Computed values

InSiS3 [P-31m]
functional: PET-MAD-S 1.6+D3(BJ) (machine-learned potential)
C44: 7.98 GPa
νH: 0.267

Rh2Co3 [I4/mmm]
functional: SevenNet-0 (machine-learned potential)
C44: 106.4 GPa
νH: 0.369
vL (polycrystal): 5.574 km s⁻¹
aggregate shear-wave velocity VS: 2.542 km s⁻¹
Debye temperature derived from elastic moduli: 370.7 K

CaLaSe2 [I41/amd]
functional: PET-OMAD-S (machine-learned potential)
C44: 12.38 GPa
νH: 0.299
vL (polycrystal): 4.160 km s⁻¹
aggregate shear-wave velocity VS: 2.226 km s⁻¹
Debye temperature derived from elastic moduli: 248.8 K

stannite-type Ag2ZnSnS4
functional: r2SCAN
C44: 16.77 GPa
νH: 0.381
vL (polycrystal): 4.179 km s⁻¹
aggregate shear-wave velocity VS: 1.833 km s⁻¹
Debye temperature derived from elastic moduli: 217.0 K

Ti3Mo2Co [P4/mmm]
functional: EAM (force field)
C44: 91.20 GPa
νH: 0.308
vL (polycrystal): 5.957 km s⁻¹
aggregate shear-wave velocity VS: 3.135 km s⁻¹
Debye temperature derived from elastic moduli: 415.6 K

Fe2IrAl3 [P4/mmm]
functional: MACE-MPA-0 (machine-learned potential)
C44: 128.7 GPa
νH: 0.235
vL (polycrystal): 5.937 km s⁻¹
aggregate shear-wave velocity VS: 3.494 km s⁻¹
Debye temperature derived from elastic moduli: 498.1 K

ZnSnO3 [R32]
functional: SevenNet-l3i5 (machine-learned potential)
C44: 45.06 GPa
νH: 0.355

HfTa2AlC2 [P63/mmc]
functional: MACE-MPA-0 (machine-learned potential)
C44: 148.9 GPa
νH: 0.243

Zr4PtAg [P4/mmm]
functional: PET-MAD-S 1.6 (machine-learned potential)
C44: 62.87 GPa
νH: 0.332
vL (polycrystal): 4.174 km s⁻¹
aggregate shear-wave velocity VS: 2.092 km s⁻¹
Debye temperature derived from elastic moduli: 254.2 K

MnNi3Zn2 [P-3m1]
functional: MACE-MPA-0 (machine-learned potential)
C44: 43.94 GPa
νH: 0.362
vL (polycrystal): 5.015 km s⁻¹
aggregate shear-wave velocity VS: 2.332 km s⁻¹
Debye temperature derived from elastic moduli: 339.9 K

Rb2PBr5 [I4mm]
functional: PET-OMat-S (machine-learned potential)
C44: 5.19 GPa
νH: 0.273
vL (polycrystal): 2.178 km s⁻¹
aggregate shear-wave velocity VS: 1.217 km s⁻¹
Debye temperature derived from elastic moduli: 119.8 K

RbCaF3 [P4/mbm]
functional: PET-MAD-S 1.6 (machine-learned potential)
C44: 21.05 GPa
νH: 0.279
vL (polycrystal): 5.085 km s⁻¹
aggregate shear-wave velocity VS: 2.817 km s⁻¹
Debye temperature derived from elastic moduli: 359.8 K
measured: RbCaF3 (cubic perovskite, Pm-3m): Poisson's ratio 0.27 (298 K, Hill average of measured single-crystal elastic constants, ultrasonic pulse); RbCaF3 (perovskite, Pm-3m): longitudinal speed of sound 5.028 km/s (298 K, Hill average of measured single-crystal constants, ultrasonic pulse), transverse speed of sound 2.821 km/s (298 K, Hill average of measured single-crystal constants, ultrasonic pulse), Debye temperature 358.7 K (298 K, from elastic constants, Hill average of measured single-crystal constants, ultrasonic pulse)

Sc3Ir2NiSn3 [P-62m]
functional: PET-OMat-S (machine-learned potential)
C44: 77.52 GPa
νH: 0.273

V4In2CN [P-3m1]
functional: MACE-MPA-0 (machine-learned potential)
C44: 45.25 GPa
νH: 0.303
vL (polycrystal): 5.566 km s⁻¹
aggregate shear-wave velocity VS: 2.957 km s⁻¹
Debye temperature derived from elastic moduli: 415.8 K

Sr2Ir3CuGa4 [P-4m2]
functional: PET-MAD-S 1.6 (machine-learned potential)
C44: 31.32 GPa
νH: 0.380

BeAg2SnTe4 [I-4]
functional: PET-OMat-S (machine-learned potential)
C44: 22.49 GPa
largest normal-mode wavenumber at the simulation cell's Brillouin-zone center: 415.0 cm-1
νH: 0.322
vL (polycrystal): 3.325 km s⁻¹
aggregate shear-wave velocity VS: 1.703 km s⁻¹
Debye temperature derived from elastic moduli: 180.9 K